crystal; symmetry; theory; remark; effective mass of electrons [m_0]
YScTa2O8; P2; DFT (PBEsol); doubtful; 1.72